DFT results

At the rev-vdW-DF2//r²SCAN+rVV10 level, the ligand transfer F* + TiCl4 → Cl* + TiFCl3, which hands Cl to the added Al atom (originally bonded to 5 F; already with 2 Cl in place of as many F) on α-AlF3(01-12) with one added AlF3 unit (1.92 nm² cell) (remark: r2SCAN+rVV10 missed its lab check on barriers; a higher saddle may lie on the way; a lower path may exist; other bonds change too; the barrier may be largely the molecule's release from another site; the product has a lower form) shows an overall activation barrier including product desorption (maximum energy increase from any state to a subsequent one) of 2.08 eV.
According to RPBE//r²SCAN+rVV10, the reaction O-Sb(OEt)2* + Se(SiMe3)2 → O-Sb(OEt)(Se(SiMe3))* + SiMe3(OEt) (ligand swap with a co-reactant; following O-H* + Sb(OEt)3 → O-Sb(OEt)2* + EtOH; the grafted Sb is bonded to one O of the surface) on hydroxylated (101) surface of α-cristobalite SiO2, 4.9 OH nm⁻², all single silanols (in-plane supercell area 1.63 nm²) (remark: not checked against measurements; includes a rearrangement after desorption) has an effective energy barrier including the desorption step (largest climb from any state to any later state) of 1.48 eV.
At the r²SCAN+rVV10 level, the etch step (*Ge)GeF3 + F(g) → *Ge• + GeF4(g) (F• breaking the last Ge-Ge back bond; once the site has reacted with 2 F2) on Ge(110):F with one F per top Ge (1.36 nm² slab cell) (remark: this method missed its lab check on barriers; no saddle was found; other bonds change too; semilocal DFT tends to lower or remove radicals' barriers) shows an overall activation barrier including product desorption (maximum energy increase from any state to a subsequent one) of 0.61 eV.
At the r²SCAN+rVV10 level, the ligand transfer F* + SiHCl(CH3)2 → Cl* + SiHF(CH3)2, which hands Cl to a top Hf atom (originally bonded to 6 F) on HfF4(100) surface (1.52 nm² slab cell) (remark: this method missed its lab check on barriers; a more strongly bound state lies off this path) shows an overall activation barrier including product desorption (maximum energy increase from any state to a subsequent one) of 0.90 eV.
According to rev-vdW-DF2, inward diffusion of O at the Si/Ti-terminated C54-TiSi2(131) surface (axes a < b < c, the most weakly bound atom of an adsorbed layer of 5.4 O atoms/nm² (4 per cell), with the others left on the surface, from its most stable site on the surface to that up to 2.15 Å deep) (remark: not checked against measurements; a lower route may have been missed; the saddle leads to a state with another adatom moved) has an overall energy barrier without zero-point correction of 1.70 eV, a ΔE_ZPE (transition state minus initial state) of -0.02 eV and a pre-exponential factor at 300 °C of 6e+12 s⁻¹.